Calculated properties

When the (102) V2Ru surface (I4/mmm) is calculated with r²SCAN, the work function is 4.2 eV. We ran r²SCAN+rVV10 on Ca3CuSi2 (Pnma) and found that its shear modulus is 23 GPa and its Young's modulus is 60 GPa. When TlGaSe2 (I4/mcm) is calculated with r²SCAN, the energy of the cheapest swap of two unlike atoms is 2.06 eV. When MgCd4O5 (I4/m) is calculated with r²SCAN, the bulk modulus is 149 GPa.